Computed values

Task: estimate the DFT (PBEsol) result for LuPtCd2 in P4/mmm (on the lattice of LuPtIn2).
Answer: density of states within about 0.2 eV of the Fermi energy 0.572 states/eV per atom and mean Fermi velocity ⟨vF⟩ 6.073 10⁵ m/s